DFT results

The magnesium–hydrogen complex (Mg_C–H_i) in diamond (carbon) (charge -1, Cs symmetry, atom: the defect's H, with 1 C and 1 Mg as neighbours) was studied in r²SCAN (remark: may depend on the cell's size and k-points), where its largest wavenumber from the one-atom partial Hessian (rest of the lattice frozen) equals 3799 cm⁻¹, its Einstein wavenumber along the intermediate principal axis (all other atoms fixed) equals 948 cm⁻¹ and its lowest vibrational wavenumber from the single-atom partial Hessian (all other atoms frozen) equals 904 cm⁻¹. Within r²SCAN, the hafnium–phosphorus complex (Hf_Ge–P_Ge) in hexagonal germanium dioxide (charge +1, C1 symmetry, atom: the defect's P, with 4 O as neighbours) is found to have a largest wavenumber from the one-atom partial Hessian (rest of the lattice frozen) of 780 cm⁻¹, an Einstein wavenumber along the intermediate principal axis (all other atoms fixed) of 725 cm⁻¹ and a lowest vibrational wavenumber from the single-atom partial Hessian (all other atoms frozen) of 719 cm⁻¹. Within r²SCAN, Cl on Se's site next to N on Se's site in zinc-blende ZnSe (F-43m) (charge 0, Cs symmetry, atom: the defect's N, with 4 Zn as neighbours) is found to have a largest wavenumber from the one-atom partial Hessian (rest of the lattice frozen) of 568 cm⁻¹, an Einstein wavenumber along the intermediate principal axis (all other atoms fixed) of 523 cm⁻¹ and a lowest vibrational wavenumber from the single-atom partial Hessian (all other atoms frozen) of 492 cm⁻¹. Within RPBE at r2SCAN's lattice, a chlorine dopant on an oxygen site (Cl_O) in bixbyite indium oxide (charge +1, C1 symmetry, atom: the defect's Cl, with 4 In and 4 O as neighbours) is found to have a largest wavenumber from the one-atom partial Hessian (rest of the lattice frozen) of 375 cm⁻¹. Within r²SCAN, Si on Ge's site next to interstitial Li in diamond-cubic Ge (Fd-3m) (at the measured lattice, charge +1, C2v symmetry, atom: the defect's Li, with 9 Ge and 1 Si as neighbours) is found to have a largest wavenumber from the one-atom partial Hessian (rest of the lattice frozen) of 358 cm⁻¹, an Einstein wavenumber along the intermediate principal axis (all other atoms fixed) of 350 cm⁻¹ and a lowest vibrational wavenumber from the single-atom partial Hessian (all other atoms frozen) of 349 cm⁻¹. A sulfur dopant on an oxygen site (S_O) in α-quartz silica (P3_221, #154) (charge 0, C1 symmetry, atom: the defect's S, with 2 Si as neighbours) was studied in r²SCAN, where its largest wavenumber from the one-atom partial Hessian (rest of the lattice frozen) equals 487 cm⁻¹, its Einstein wavenumber along the intermediate principal axis (all other atoms fixed) equals 377 cm⁻¹ and its lowest vibrational wavenumber from the single-atom partial Hessian (all other atoms frozen) equals 161 cm⁻¹. Within r²SCAN, the magnesium–titanium complex (Mg_Si–Ti_Si) in beta-silicon nitride (P6_3/m, #176) (charge -1, C1 symmetry, atom: the defect's Mg, with 4 N as neighbours) is found to have a largest wavenumber from the one-atom partial Hessian (rest of the lattice frozen) of 501 cm⁻¹, an Einstein wavenumber along the intermediate principal axis (all other atoms fixed) of 455 cm⁻¹ and a lowest vibrational wavenumber from the single-atom partial Hessian (all other atoms frozen) of 378 cm⁻¹. Within r²SCAN, the fluorine–hydrogen complex (F_S–H_i) in 2H-molybdenum disulfide (P6_3/mmc, #194) (2H polytype, at the measured lattice, charge -1, Cs symmetry, atom: the defect's H, with 2 Mo and 1 F as neighbours) is found to have a largest wavenumber from the one-atom partial Hessian (rest of the lattice frozen) of 1227 cm⁻¹, an Einstein wavenumber along the intermediate principal axis (all other atoms fixed) of 1108 cm⁻¹ and a lowest vibrational wavenumber from the single-atom partial Hessian (all other atoms frozen) of 861 cm⁻¹. Within r²SCAN, the nitrogen–silicon complex (N_O–Si_Al) in theta-alumina (charge +1, at a 3-fold site of O, C1 symmetry, atom: the defect's Si, with 3 O and 1 N as neighbours) is found to have a largest wavenumber from the one-atom partial Hessian (rest of the lattice frozen) of 664 cm⁻¹, an Einstein wavenumber along the intermediate principal axis (all other atoms fixed) of 645 cm⁻¹ and a lowest vibrational wavenumber from the single-atom partial Hessian (all other atoms frozen) of 592 cm⁻¹. The aluminum–iron complex (Al_Si–Fe_i) in diamond cubic silicon (Fd-3m, #227) (charge +1, Cs symmetry, atom: the defect's Al, with 4 Si and 1 Fe as neighbours) was studied in PBEsol at r2SCAN's lattice, where its Einstein frequency along the stiffest axis (all other atoms fixed, 64-site supercell, single k-point) equals 396 cm⁻¹. The nitrogen–hydrogen complex (N_C–H_i) in zinc-blende silicon carbide (3C polytype, charge 0, C2v symmetry, atom: the defect's N, with 4 Si and 1 H as neighbours) was studied in r²SCAN, where its largest wavenumber from the one-atom partial Hessian (rest of the lattice frozen) equals 643 cm⁻¹, its Einstein wavenumber along the intermediate principal axis (all other atoms fixed) equals 641 cm⁻¹ and its lowest vibrational wavenumber from the single-atom partial Hessian (all other atoms frozen) equals 559 cm⁻¹. Within r²SCAN, the germanium–silicon complex (Ge_Zr–Si_Zr) in m-zirconia (charge +1, C1 symmetry, atom: the defect's Si, with 4 O as neighbours) is found to have a largest wavenumber from the one-atom partial Hessian (rest of the lattice frozen) of 655 cm⁻¹, an Einstein wavenumber along the intermediate principal axis (all other atoms fixed) of 602 cm⁻¹ and a lowest vibrational wavenumber from the single-atom partial Hessian (all other atoms frozen) of 525 cm⁻¹. The carbon–strontium complex (C_O–Sr_Hf) in HZO (Pc, #7) (polar orthorhombic phase, Hf and Zr in alternate (001) planes, charge 0, at a 3-fold site of O, C1 symmetry, atom: the defect's C, with 2 O and 2 Zr as neighbours) was studied in r²SCAN (remark: the structure may be metastable in r2SCAN), where its largest wavenumber from the one-atom partial Hessian (rest of the lattice frozen) equals 869 cm⁻¹, its Einstein wavenumber along the intermediate principal axis (all other atoms fixed) equals 586 cm⁻¹ and its lowest vibrational wavenumber from the single-atom partial Hessian (all other atoms frozen) equals 529 cm⁻¹. The silicon–titanium complex (Si_Al–Ti_Al) in wurtzite aluminum nitride (P6_3mc, #186) (charge +1, C1 symmetry, atom: the defect's Si, with 4 N as neighbours) was studied in PBEsol at r2SCAN's lattice, where its largest wavenumber from the one-atom partial Hessian (rest of the lattice frozen) equals 562 cm⁻¹. The carbon–hydrogen complex (C_Si–H_i) in zinc-blende SiGe (F-43m, #216) (an ordered alloy, charge 0, C3v symmetry, atom: the defect's H, with 1 C as neighbours) was studied in r²SCAN, where its largest wavenumber from the one-atom partial Hessian (rest of the lattice frozen) equals 2611 cm⁻¹, its Einstein wavenumber along the intermediate principal axis (all other atoms fixed) equals 915 cm⁻¹ and its lowest vibrational wavenumber from the single-atom partial Hessian (all other atoms frozen) equals 915 cm⁻¹. Within HSE06 at r2SCAN's lattice, Al on Si's site next to P on Si's site in Si2N2O (Cmc21) (charge 0, C1 symmetry, atom: the defect's P, with 1 O and 3 N as neighbours) is found to have a largest wavenumber from the one-atom partial Hessian (rest of the lattice frozen) of 758 cm⁻¹. B on Ga's site next to interstitial F in wurtzite GaN (P63mc) (charge -1, C3v symmetry, atom: the defect's B, with 1 F and 3 N as neighbours) was studied in r²SCAN, where its largest wavenumber from the one-atom partial Hessian (rest of the lattice frozen) equals 1001 cm⁻¹, its Einstein wavenumber along the intermediate principal axis (all other atoms fixed) equals 646 cm⁻¹ and its lowest vibrational wavenumber from the single-atom partial Hessian (all other atoms frozen) equals 634 cm⁻¹. Within r²SCAN, the silicon–hydrogen complex (Si_La–H_i) in hexagonal lanthanum oxide (P-3m1, #164) (charge +2, C1 but nearly Cs symmetry, atom: the defect's Si, with 4 O as neighbours) (remark: may depend on the cell's size and k-points) is found to have a largest wavenumber from the one-atom partial Hessian (rest of the lattice frozen) of 659 cm⁻¹, an Einstein wavenumber along the intermediate principal axis (all other atoms fixed) of 637 cm⁻¹ and a lowest vibrational wavenumber from the single-atom partial Hessian (all other atoms frozen) of 590 cm⁻¹. The chlorine–hydrogen complex (Cl_Se–H_i) in 2H-tungsten diselenide (2H polytype, at the measured lattice, charge -1, Cs symmetry, atom: the defect's H, with 2 W and 1 Cl as neighbours) was studied in r²SCAN, where its largest wavenumber from the one-atom partial Hessian (rest of the lattice frozen) equals 1383 cm⁻¹, its Einstein wavenumber along the intermediate principal axis (all other atoms fixed) equals 1276 cm⁻¹ and its lowest vibrational wavenumber from the single-atom partial Hessian (all other atoms frozen) equals 816 cm⁻¹. An oxygen dopant on an arsenic site (O_As) in zinc-blende gallium arsenide (F-43m, #216) (charge +1, C3v symmetry, atom: the defect's O, with 3 Ga as neighbours) was studied in r²SCAN, where its largest wavenumber from the one-atom partial Hessian (rest of the lattice frozen) equals 381 cm⁻¹, its Einstein wavenumber along the intermediate principal axis (all other atoms fixed) equals 380 cm⁻¹ and its lowest vibrational wavenumber from the single-atom partial Hessian (all other atoms frozen) equals 251 cm⁻¹.